hafnium oxide (HfO2) in Pca2_1, no. 29, Y at the Hf position adjacent to an O vacancy, charge 0, spin 1/2, on the O site with 3 Hf at a mean 2.10 Å, about C1 symmetry, nucleus: O with 3 Hf at 2.07 to 2.16 Å and 1 Y at 3.01 Å, 4.76 Å from the atom with the most spin by DD-PBE0 on HSE06 geometries (remark: the electron may be partly the host's own; the sign means little, as η is near 1) → electric quadrupole interaction constant eQV_zz/h of O-17 1.30 MHz